Simulation summary

monoclinic VCd₂O₄ [C2/m]; HSE; average volume per atom 13.2 A^3/atom
rhombohedral V₂TaS₆ [R3̄]; DFT-LDA; mean density of states in a window of roughly ±0.2 eV centred on EF 0.661 states/eV per atom; near-EF spin polarization 12.74 %; maximum local spin moment 0.649 μ_B
tetragonal AlMn₃Cr₂ [P4/mmm], P = 5 GPa; HSE (remark: without LO-TO splitting); ω_max(Γ) 450 1/cm
rhombohedral Ba₂NF [R3̄m]; GGA-PBEsol; computed energy gap 0.92 eV
orthorhombic Ga₂InAlAs₃Sb [Amm2], +4.5% (001) biaxial strain, out-of-plane dimension fixed; r²SCAN; mean NN distance 2.608 Å; minimum first-shell distance around In 2.663 Å; maximum distance from In to its first-shell neighbors 2.770 Å
rhombohedral NiCrLa₂O₆ [R3̄]; r²SCAN; net spin moment 0.40 μB per atom
rhombohedral In₅P₄As [R3m]; r²SCAN; hole conductivity effective mass (directional harmonic mean) 0.151 mₑ
α-Ga2O3 [R-3c]; r²SCAN; lattice constant a 4.985 Å; c-axis length 13.44 Å; volumetric mass density 6.457 g/cm^3; mean NN distance 1.925 Å; minimum first-shell distance around O 1.925 Å; maximum distance from O to its first-shell neighbors 2.073 Å [lab value: a = 4.979, c = 13.429 Å (α (corundum type), 297 K, X-ray diffraction), density 6.46 g/cm³ (α)]
monoclinic BeMgCd₂S₂Se₂ [Pm]; r²SCAN; low-frequency dielectric constant 8.6
rhombohedral Cd₅Se₃Te₂ [R3m], +1.5% axial strain in the [0001] direction; GGA-PBEsol; total energy per atom referenced to zero strain 1.191 meV/atom; uniaxial tensile stress (negative in compression) 0.840 GPa
monoclinic ZrYAs₂ [C2/m]; PET-MAD-S 1.6 (machine-learned potential); average volume per atom 22.3 A^3/atom
monoclinic Zn₃CdSe₃Te [Cm], +3% axial strain in the [001] direction; r²SCAN; average volume per atom 26.0 A^3/atom
orthorhombic WMo₃N₂ [Pmm2], +2% axial strain in the [001] direction; r²SCAN; maximum distance from N to its first-shell neighbors 2.265 Å; ⟨ε⊥⟩ -0.523 %
orthorhombic AlIn₂ScN₄ [Amm2], P = 8 GPa; PET-MAD-S 1.6 (machine-learned potential); mean κ_lat (T = 300 K) 62.53 W m-1 K-1; directionally averaged lattice thermal conductivity at 300 K without isotope scattering 62.98 W m-1 K-1
monoclinic Be₂Cs₂Br₅Cl [Cm]; GGA-PBEsol; hole conductivity effective mass (directional harmonic mean) 1.713 mₑ; maximum zone-centre vibrational frequency of the computational cell 544.4 1/cm; energy relative to the composition-weighted average of CsBeCl₃ and CsBeBr₃ in their Cmc21 forms 0.902 meV/atom
orthorhombic In₂S₂Se [Immm]; GGA-PBEsol (remark: without LO-TO splitting); ω_max(Γ) 306 1/cm
Mg2Co3In [Cmmm]; HSE (remark: doubtful); average volume per atom 16.9 A^3/atom
CoAlGe [P4/nmm]; GGA-PBEsol; mean density of states in a window of roughly ±0.2 eV centred on EF 0.470 states/eV per atom; near-EF spin polarization 25.07 %; modulus of rigidity (Hill average) 71.47 GPa; aggregate Young's modulus Y (VRH) 182.2 GPa; C11 220.3 GPa; C12 65.21 GPa
rhombohedral ZrF₂ [R3m]; vdW-DF3-opt2; average volume per atom 13.8 A^3/atom
tetragonal AgLuF₄ [P4/mmm]; PET-MAD-S 1.6 (machine-learned potential) (remark: without LO-TO splitting); ω_max(Γ) 431 1/cm
quaternary Heusler CoFeVSi; PBEsol+SOC; mean density of states in a window of roughly ±0.2 eV centred on EF 0.562 states/eV per atom; maximum local spin moment 1.035 μ_B; magnitude of the largest atomic orbital magnetic moment 0.024 μ_B
tetragonal GaZnAu₂Ba [I4̄m2]; r²SCAN; volumetric mass density 9.625 g/cm^3; mean NN distance 2.807 Å; lattice constant a 4.539 Å; c-axis length 11.16 Å; average distance from the Ba site to its 16 nearest neighbors 3.563 Å
MnCo4Ga3 [R-3m], -1.2% biaxial strain in the (0001) plane; r²SCAN; average volume per atom 11.4 A^3/atom
trigonal Fe₇Co₂ [P3̄1m]; r²SCAN (remark: doubtful: the cells may be in different spin or electronic states, so their differences needn't come from the stated change); lowest Γ-point phonon frequency excluding acoustic modes (imaginary reported as negative) 150.9 1/cm